PrKS2 (R-3m) | CHGNet 0.3.0 (machine-learned potential) | elastic stiffness c44: 13.29 GPa | VRH Poisson's ratio: 0.319 | isotropic aggregate VP: 3.650 km s⁻¹ | polycrystalline shear wave velocity: 1.883 km s⁻¹ | Debye temperature from elastic constants: 204.8 K
GdHgGa (P63/mmc) | SevenNet-l3i5 (machine-learned potential) | lowest Γ-point phonon frequency excluding acoustic modes (imaginary reported as negative): -74.33 cm-1
MnAl6 (Cmcm), -2.4% uniaxial strain along [010] | r2SCAN meta-GGA | electronic density of states near the Fermi level (within about 0.4 eV): 0.294 states/eV per atom | energy relative to the unstrained structure: 5.211 meV per atom | uniaxial tensile stress (negative in compression): -4.694 GPa
In3BP4 (Amm2) | LAK | calculated lowest direct band-gap energy E_dir: 0.601 eV
Pt2NbS6 (C2/m) | rVV10 | calculated band gap Eg: 0.00 eV
CuY (Cmcm) | optB88-vdW | electronic density of states near the Fermi level (within about 0.2 eV): 0.859 states/eV per atom | Fermi-surface average of vF: 3.126 10⁵ m/s
Sc3Au4 (I4/mmm) | HSE06 hybrid DFT | formation energy: -0.75 eV/atom
C6H4FNO (P21) | HSE06+D3 | atomic volume: 10.6 Å³/atom
Sn4K4As2SbP (Cm) | GGA-PBEsol | harmonic average of the effective mass of holes over crystal directions: 0.392 m0
MoTaCr2C4 (Pmm2), -1.5% uniaxial strain along [010] | DFT-LDA | electronic density of states near the Fermi level (within about 0.2 eV): 0.483 states/eV per atom
MgCdZnSe3 (P63mc), at 6 GPa | vdW-DF-cx | harmonic average of the effective mass of holes over crystal directions: 0.354 m0
Sn4SiGe3 (R3m), +0.75% uniaxial strain along [0001] | GFN1-xTB (tight binding) | atomic volume: 28.3 Å³/atom
Ca4CuO5 (I4/m) | BEEF-vdW | electronic density of states near the Fermi level (within about 0.2 eV): 0.357 states/eV per atom | spin polarization around the Fermi energy: -99.70 % | maximum local spin moment: 0.541 μ_B
Co2GdGe2 (I4/mmm), +1.5% shear strain between [001] and [100] | r2SCAN meta-GGA (remark: doubtful) | electronic density of states near the Fermi level (within about 0.4 eV): 0.495 states/eV per atom | energy relative to the unstrained structure: -5.561 meV per atom | τ: 1.455 GPa
Ni9Y2Mg (R3m), +1.5% biaxial strain in the (10-10) plane | HSE06 hybrid DFT | electronic density of states near the Fermi level (within about 0.4 eV): 0.267 states/eV per atom | spin polarization around the Fermi energy: 7.51 % | maximum local spin moment: 0.703 μ_B
ZnBe2PbSe4 (Pm) | SevenNet-l3i5 (machine-learned potential) | formation energy: -0.54 eV/atom
AuRhS2 (P63/mmc) | SevenNet-0 (machine-learned potential) | lowest Γ-point phonon frequency excluding acoustic modes (imaginary reported as negative): 26.16 cm-1
Ga4NAs3 (Cm), at 2.5 GPa | SevenNet-0 (machine-learned potential) | atomic volume: 19.7 Å³/atom
Cu3NiCo (Imm2) | r2SCAN meta-GGA | formation energy: 0.10 eV/atom
Ga12AuPtSr2 (I4/mmm), +2% biaxial strain in the (100) plane | TASK | electronic density of states near the Fermi level (within about 0.4 eV): 0.249 states/eV per atom
Cs2ThI6 (Fm-3m) | r2SCAN meta-GGA (remark: doubtful) | harmonic average of the effective mass of holes over crystal directions: 1.080 m0
Ni2Co (P-3m1) | MACE-MPA-0 (machine-learned potential) (remark: without LO-TO splitting) | maximum zone-center phonon frequency (no LO-TO splitting): 246 cm-1
Ti4O5 (I4/m), +2% biaxial strain in the (001) plane | SevenNet-0 (machine-learned potential) | atomic volume: 10.5 Å³/atom
AuRhCo (P4/nmm) | PBEsol+SOC | electronic density of states near the Fermi level (within about 0.2 eV): 1.318 states/eV per atom | maximum local spin moment: 1.701 μ_B | magnitude of the largest atomic orbital magnetic moment: 0.062 μ_B